DFT results

With LDA, we obtain for cubic strontium hafnium oxide (#221) a Poisson's ratio (Hill) of 0.248, a longitudinal acoustic velocity (polycrystalline average) of 6.651 km s⁻¹, a shear sound speed (polycrystalline) of 3.849 km s⁻¹ and a Debye temperature from elastic constants of 534.9 K. Experiment gives SrHfO3 (orthorhombic perovskite, Pnma) a longitudinal speed of sound of 6.118 km/s (ceramic, 298 K, 91% dense, ultrasonic pulse-echo), a transverse speed of sound of 3531 m/s, or 3.531 km/s (ceramic, 298 K, 91% dense, ultrasonic pulse-echo) and a Debye temperature of 490 K (ceramic, from elastic constants, 91% dense, ultrasonic pulse-echo).
Calculations on In3SbP2 (I-4m2) (-1% biaxial strain in the (110) plane) with WC yield a total energy per atom referenced to zero strain of 1.197 meV atom⁻¹ and a mean in-plane stress (negative in compression) of -0.718 GPa.